| Crystal | System | Theory | Remark | Adsorption-induced change in the spin magnetic moment of the ferromagnetic slab [μB per molecule] |
|---|---|---|---|---|
| pristine Ni(111) | ordered monolayer of the alcohol C8H18O (R-OH → RO* + ½ H2, R = octyl), 4.81 molecules per nm², 1 per cell | BEEF-vdW on rev-vdW-DF2 geometries | not checked against measurements; uncertain by about 0.2 μB | 0.2 |